DFT results

Within DFT (r2SCAN), Y₂CoIr₄P₃ [P4̄m2] is found to have a formation energy from the elements of -1.0 eV per atom.
Within r2SCAN+rVV10, La₈Ir₃PtTe₄ [R3̄m] is found to have a formation energy from the elements of -1.3 eV per atom.